Computed values

rev-vdW-DF2//r²SCAN+rVV10 gives the etch step (*O)3Si(OH) + HF(g) + NH3(g) → (*O)3SiF + H2O(g) + NH3(g) (HF replacing OH, with NH3 as the proton's relay) on amorphous SiO2 surface with an OH density of 4.1 nm⁻² (at a site where one Si atom starts bonded to O at 1.59, O at 1.61, O at 1.64, O at 1.65 Å, 1.45 nm² cell) (remark: r2SCAN+rVV10 missed its lab check on barriers; one patch of a glass that a learned potential made; one site of one small amorphous model; the saddle covers only part of the step; the surface is metastable, as it has a lower form) an activation barrier relative to the adsorbed state of 1.16 eV, an E_TS relative to the separated reactants of -0.65 eV, a reverse barrier from the adsorbed products of 0.83 eV and an effective activation energy E_a,eff (largest uphill climb from any state to a later one, desorption included) of 1.51 eV. ωB97M-V//r²SCAN+rVV10 gives the reaction H2(g) + Cl* → H* + HCl(g) (exchange with a surface group; the two bonds swap partners) at a surface Si atom on Cl-covered Si(001)-2×1, strained by +3.0% in its plane (2.51 nm² cell) (remark: not checked against measurements) an activation barrier relative to the adsorbed state of 1.96 eV, a TS energy vs. separated reactants of 1.92 eV and a reverse barrier from the adsorbed products of 1.32 eV.